r2SCAN gives Ti2Re2AlC3 in P63/mmc (remark: the magnetic order is undecided) a magnetization M of 0.05 μB per atom.

r2SCAN predicts that α-lanthanum sesquisulfide has a magnetization M of 0.00 μB per atom.

PBEsol gives Co4Ni3Pt8 in I4/mmm (remark: the magnetic order is undecided) a magnetization M of 0.82 μB per atom.

r2SCAN predicts that VNiPt in Cmcm has a magnetization M of 0.46 μB per atom.

r2SCAN predicts that alpha-manganese arsenide in P63/mmc has a magnetization M of 1.83 μB per atom. As measured, it has a saturation moment per atom of 1.7 μB (NiAs type, 0 K).

HSE06+D3 predicts that Lu2Mg2NiCuBi4 in R3m has a magnetization M of 0.00 μB per atom.

r2SCAN gives LaBN2 in Pnma a magnetization M of 0.00 μB per atom.

r2SCAN gives LaZr5N8 in P21/m (remark: the magnetic order is undecided) a magnetization M of 0.06 μB per atom.

r2SCAN predicts that SrY3Ge4 in Pmmn has a magnetization M of 0.00 μB per atom.

r2SCAN gives NiCo2AsTe2 in Cmcm a magnetization M of 0.00 μB per atom.

r2SCAN gives cadmium germanium phosphide chalcopyrite a magnetization M of 0.00 μB per atom.

r2SCAN predicts that NiZn20Si19P40 in P1 has a magnetization M of 0.03 μB per atom.

r2SCAN predicts that BaPtSi in I41md has a magnetization M of 0.00 μB per atom.

r2SCAN predicts that SrCa2Al6C6 in P-3m1 has a magnetization M of 0.00 μB per atom.

r2SCAN+U gives PdWO4 in P-1 a magnetization M of 0.00 μB per atom.

r2SCAN gives Li2MgSiS4 in Pmn21 a magnetization M of 0.00 μB per atom.